Within rVV10, a sheet of InSb3S2Te4 [P1] (1 layer) is found to have an effective mass of electrons of 0.48 mₑ. Within AM05, a gold atom occupying a rhodium lattice site (site 2 of 2) in AlRh6V [P4/mmm] (1 out of 24) (remark: doubtful: it includes the strain energy of another functional's geometry) is found to have a substitution energy E_sub of 0.41 eV. Within AM05, Cs3KCl4 [Cmmm] is found to have a calculated largest energy gap near the Fermi level of 4.888 eV and a calculated occupied-unoccupied gap of 4.888 eV. Within PET-OMat-S (machine-learned potential), a silver atom occupying a platinum lattice site (13-fold site) in PdPt2Ge [Fmmm] (1 out of 16) is found to have a substitution energy E_sub of 0.59 eV.